First-principles data

α-quartz SiO2(0001) with 9.7 geminal silanol groups/nm², dosed with 5.6 HCl/nm², one impact of a neutral 25 eV Ar atom, normal incidence, aimed 0.1 Å from the highest Si atom, on a line passing 1.22 Å from an Cl 0.6 Å above the top and 0.10 Å from an Si 1.1 Å below the top, slab at 0 K | r2SCAN molecular dynamics (remark: not checked against measurements; a longer run might end differently; one trajectory, not a mean) | number of substrate bonds left broken 0.00
free-standing single-layer graphene, one impact of a neutral 5 eV Cl atom, incident along the normal, aimed at a point 0.1 Å from the highest C atom, on a line that passes 0.10 Å from C at the top and 1.36 Å from C at the top, slab at 0 K | r2SCAN molecular dynamics (remark: not checked against measurements; an atom too slow to escape was removed all the same; one trajectory, not a mean) | number of substrate bonds left broken 0.00
hydroxylated monoclinic HfO2(-111), with 2.3 terminal OH, 2.3 bridging OH and 2.3 H2O per nm², one impact of a neutral 25 eV Ar atom, incident along the normal, aimed at a point 0.1 Å from the highest Hf atom, on a line that passes 1.78 Å from O 1.0 Å below the top and 0.10 Å from Hf 2.1 Å below the top, slab at 0 K | r2SCAN molecular dynamics (remark: not checked against measurements; one trajectory, not a mean) | number of substrate bonds left broken 0.00
W(110) with 14.2 nm⁻² of O added to the clean surface, one impact of a neutral 15 eV Ar atom, incident along the normal, on a line that passes 1.43 Å from O 1.2 Å above the top and 1.75 Å from O 1.2 Å above the top, slab at 0 K | r2SCAN molecular dynamics (remark: not checked against measurements; one trajectory, not a mean) | number of substrate bonds left broken 0.00
silicon (111) terminated atop every surface silicon atom by hydrogen, with 5.2 hydrogen per nm² exchanged for chlorine, one impact of a neutral 50 eV Ar atom, incident along the surface normal, on a trajectory passing 1.16 Å from the Cl atom 2.0 Å above the top and 1.16 Å from the Si atom 0.1 Å below the top, substrate at 0 K | r2SCAN molecular dynamics (remark: not checked against measurements; a longer run might end differently; the slab is thin for this impact; one trajectory, not a mean) | number of bonds of the slab remaining broken among retained atoms, after relaxation 24 | number of new bonds in the slab between the atoms that remain, after relaxing 27
WSe2 monolayer, one impact of a neutral 50 eV Ar atom, impinging along the normal, 0.1 Å off the middle of the widest gap between top atoms, lateral distances 1.81 Å and 1.94 Å to two Se atoms at the top, 0 K slab | r2SCAN molecular dynamics (remark: not checked against measurements; one trajectory, not a mean) | number of substrate bonds left broken 0.00
uncovered Mo(110) substrate, one impact of a neutral 25 eV Xe atom, θi = 0° from the normal, aim point 0.1 Å off the topmost Mo, impact parameter b = 0.10 Å (top Mo) and 1.47 Å (Mo, 2.1 Å deep), T_slab = 0 K | r2SCAN molecular dynamics (remark: not checked against measurements; one trajectory, not a mean) | number of substrate bonds left broken 0.00
GaN(0001) with θ(Cl) = 3/4 ML, 1 ML being one per top Ga, one impact of a neutral 25 eV Ar atom, incident along the surface normal, aim point 0.1 Å from the topmost Ga, trajectory 1.78 Å from one Cl (1.8 Å above the top) and 1.85 Å from another Cl (1.8 Å above the top), T = 0 K | r2SCAN molecular dynamics (remark: not checked against measurements; one trajectory, not a mean) | number of bonds of the slab remaining broken among retained atoms, after relaxation 8 | number of new bonds in the slab between the atoms that remain, after relaxing 6
amorphous InGaZnO4 with no surface termination, one impact of a neutral 25 eV Ar atom, normal incidence, aimed at a point 0.1 Å from the middle of the widest gap between the top atoms, trajectory passing 1.13 Å from O 1.8 Å below the top and 1.83 Å from Zn 2.4 Å below the top, slab at 0 K | r2SCAN molecular dynamics (remark: not checked against measurements; one trajectory, not a mean; a learned potential made the glass) | number of bonds of the slab remaining broken among retained atoms, after relaxation 9 | number of new bonds in the slab between the atoms that remain, after relaxing 11